Simulation summary

r²SCAN run on tetragonal Zr3PdZn2 [P4mm] finished: volume-normalised absorption cross-section of a small spherical particle in water over 400–700 nm = 14 μm²/μm³, volume-normalised absorption cross-section of a small spherical particle in water over 700–1350 nm = 4.4 μm²/μm³